DFT results

YPt2Ge2 (P4/nmm), constrained to the UPt2Ge2 lattice by PBEsol -> DOS within ~0.2 eV of E_F 0.531 states/eV per atom
Y3PdNiCuSi3 (P-6), +2.4% biaxial strain parallel to (0001), zero out-of-plane strain by PBEsol -> DOS within ~0.2 eV of E_F 0.328 states/eV per atom, E_strain 14.22 meV atom⁻¹, mean in-plane stress σ_∥ (positive = tensile) 5.238 GPa
Ce3Co2Zn2 (C2/m), at p = 3 GPa by PBEsol -> DOS within ~0.2 eV of E_F 1.577 states/eV per atom
BaCrF6 (Fm-3m), constrained to the SrCrF6 lattice by SCAN -> DOS within ~0.2 eV of E_F 0.969 states/eV per atom, spin polarization near the Fermi level 100 %, maximum local spin moment 1.948 Bohr magnetons
HfRu2Cu (P4/mmm), at p = 8 GPa by LDA -> DOS within ~0.2 eV of E_F 1.060 states/eV per atom, mean Fermi speed 3.539 10⁵ m/s
Co2Pd3Ni (C2/m) by PBEsol -> DOS within ~0.2 eV of E_F 1.128 states/eV per atom, spin polarization near the Fermi level -71.58 %, maximum local spin moment 1.924 Bohr magnetons
Ti5In2 (C2/m) by rMS-RPBEl -> DOS within ~0.2 eV of E_F 0.956 states/eV per atom
SrCu2GeSb2 (P-3m1), (0001) in-plane biaxial strain of -1% by TM -> DOS within ~0.2 eV of E_F 0.121 states/eV per atom
HfV3Mg2C2 (P3m1), on the lattice of HfV3Pb2C2 by MS1 -> DOS within ~0.2 eV of E_F 0.616 states/eV per atom
Ir2CoNiAl4 (P4/mmm) by HSE06 -> DOS within ~0.2 eV of E_F 0.228 states/eV per atom
zinc telluride (P6_3/mmc) by MGGAC -> DOS within ~0.2 eV of E_F 0.224 states/eV per atom, mean Fermi speed 4.520 10⁵ m/s
TiZrTaSe6 (P3m1), -3% biaxial strain in the (0001) plane by rVV10 -> DOS within ~0.2 eV of E_F 0.411 states/eV per atom, E_strain 17.98 meV atom⁻¹, mean in-plane stress σ_∥ (positive = tensile) -4.191 GPa
Hf2Ti2MoIr3 (I-4m2) by r2SCAN (remark: doubtful: the average over energy may be far from the value at the Fermi level itself, and can even change the other way) -> DOS within ~0.2 eV of E_F 0.443 states/eV per atom
TiSnTeS3, nanosheet, constrained to the ZrSnTeS3 lattice by PBEsol -> DOS within ~0.2 eV of E_F 0.212 states/eV per atom
WSnSSe3 (Cm) by r2SCAN+rVV10 -> DOS within ~0.2 eV of E_F 0.255 states/eV per atom
YO2 (P4_2/mnm) by LDA -> DOS within ~0.2 eV of E_F 1.769 states/eV per atom
Zr2Te (Cmcm), +3% biaxial strain parallel to (010), zero out-of-plane strain by r2SCAN+SOC -> DOS within ~0.2 eV of E_F 0.631 states/eV per atom
CoPd2PtS6 (R-3), on the lattice of CoPd2PtSe6 by MGGAC -> DOS within ~0.2 eV of E_F 0.558 states/eV per atom
A15 Mo3Al (Pm-3n) by SG4 -> DOS within ~0.2 eV of E_F 0.442 states/eV per atom
Sc2AsTe (R-3m), +1% uniaxial strain along [11-20] by BEEF-vdW -> DOS within ~0.2 eV of E_F 0.519 states/eV per atom, mean Fermi speed 4.167 10⁵ m/s, E_strain 0.729 meV atom⁻¹, uniaxial stress (tension positive) 0.983 GPa
LaY2Co2B2O3 (I4/mmm), -0.5% biaxial strain in the (001) plane by r2SCAN -> DOS within ~0.2 eV of E_F 0.284 states/eV per atom, E_strain 0.649 meV atom⁻¹, mean in-plane stress σ_∥ (positive = tensile) -1.568 GPa
Ru7Al3 (C2/m) by HSE06 -> DOS within ~0.2 eV of E_F 0.347 states/eV per atom
La2Pd4Al3Si (P-4m2) by LDA (remark: doubtful) -> DOS within ~0.2 eV of E_F 0.638 states/eV per atom
NiAs-type AlP (P63/mmc) by WC -> DOS within ~0.2 eV of E_F 0.162 states/eV per atom, mean Fermi speed 6.170 10⁵ m/s